Simulation summary

ferroelectric Pca2_1 ZrO$_2$(001) film sandwiched between W(110) electrodes under short-circuit conditions, 8 cation planes thick, bcc W strained to fit the film, abrupt single-domain model, polarization counted from cubic fluorite, with 1/2 O removed and 1/2 N added for each outermost cation at its top interface, polarized away from the top interface by PBEsol with a finer k-mesh on r²SCAN+rVV10 geometries (remark: the same calculation in HSE06 missed its lab check) => electron barrier (interface that the polarization points away from) 1.22 eV, electron barrier (interface that the polarization points toward) 1.63 eV, hole barrier (interface that the polarization points away from) 2.63 eV, hole barrier (interface that the polarization points toward) 2.21 eV
a shorted capacitor of polar (Pca21) Hf0.5Zr0.5O2 (001) between Mo(110) electrodes, 8 cation planes thick, ordered alloy, bcc Mo strained to fit the film, single domain, polarization counted from cubic fluorite, with Sn in place of all the outermost cations at its top interface, polarized away from the top interface by RPBE on r²SCAN+rVV10 geometries (remark: the same calculation in HSE06 missed its lab check; an interface reacted) => electron barrier (interface that the polarization points away from) 2.18 eV, electron barrier (interface that the polarization points toward) 1.33 eV, hole barrier (interface that the polarization points away from) 1.96 eV, hole barrier (interface that the polarization points toward) 2.80 eV
P4mm PbZr$_{0.5}$Ti$_{0.5}$O$_3$(001) ferroelectric capacitor with SrO-terminated SrVO$_3$(001) top and bottom electrodes in short circuit, 17 cation layers thick, (Zr,Ti)O$_2$-terminated, ordered alloy, cubic perovskite SrVO$_3$ electrodes strained to the film, abrupt single-domain model by HSE06 band edges on the r²SCAN+rVV10 line-up (remark: this method missed its lab check; sensitive to spin; carriers spilled into the film in r2SCAN+rVV10, so barriers and fields reflect a pinned band edge, not the interface) => electron barrier (interface that the polarization points away from) 1.91 eV, electron barrier (interface that the polarization points toward) -0.07 eV, hole barrier (interface that the polarization points away from) 1.66 eV, hole barrier (interface that the polarization points toward) 3.64 eV
polar orthorhombic Hf$_{0.5}$Zr$_{0.5}$O$_2$(111) thin film (space group Pca2_1) with platinum (111) top and bottom electrodes shorted together, 6 cation planes thick, ordered alloy, fcc Pt strained to fit the film, abrupt single-domain model, polarization counted from cubic fluorite, with 1/2 O removed for each outermost cation at its top interface, polarized away from the top interface by PBEsol on r²SCAN+rVV10 geometries (remark: the same calculation in HSE06 missed its lab check) => electron barrier (interface that the polarization points away from) 1.83 eV, electron barrier (interface that the polarization points toward) 2.04 eV, hole barrier (interface that the polarization points away from) 2.20 eV, hole barrier (interface that the polarization points toward) 1.99 eV